{"formula": "thermal ALD of CoAl on Al/Co-terminated CoAl(110) from CoCp2, then Al(CH3CH(CH2)CH3)3", "case": "doses: 10 Pa for 2 s then 100 Pa for 10 s, with 5 s purges", "xc": "a mean-field microkinetic model on rev-vdW-DF2 (worse than guessing on published processes)", "remark": "this model missed its lab check; the model has no sink for the precursor's carbon, so any that stays limits growth; no growth of CoAl, with solid C favoured; that may be false, as this functional puts deposition too far uphill; not yet steady", "net Al growth per cycle (100 °C) [atoms/nm²]": 0.00, "net Co growth per cycle (100 °C) [atoms/nm²]": 0.00}